Calculated properties

formula, space group, case, theory, remark, result
Te2Se, R3m, "neutral Se vacancy, 48-atom cell", r2SCAN+D3(BJ), -, mean outward shift of the defect site's first shell of neighbours -0.062 Å; largest shift of a host atom 0.304 Å
ZrCo4Ge6, I-42m, -, HISS, -, density of states within about 0.4 eV of the Fermi level 0.376 states/eV per atom
ScAgSe₂, P2₁2₁2₁, -, HISS+SOC, -, calculated band gap 2.1 eV
Na₃Ba₃Sb₂Bi, P-62m, -, HSE12s, -, calculated band gap 1.2 eV
(100) LaSc₂Rh₉ surface, C2/m, 12.6 Å thick film, HSE06 hybrid DFT, -, density of states within about 0.2 eV of the Fermi level 0.566 states/eV per atom
Ti4AlC3, P63/mmc, "B substituting for C (site 1 of 2), 16.7% B", DFT (PBEsol), -, density of states within about 0.4 eV of the Fermi level 0.384 states/eV per atom
Ta₂W₃, P4/mmm, -, PET-OMAD-S (machine-learned potential), without LO-TO splitting, highest zone-center phonon 199 cm-1
La₄Po₃Te, Pm-3m, -, r2SCAN meta-GGA, -, density of states within about 0.4 eV of the Fermi level 0.718 states/eV per atom; energy of mixing from LaPo and LaTe in the Fm-3m structure 5.589 meV/atom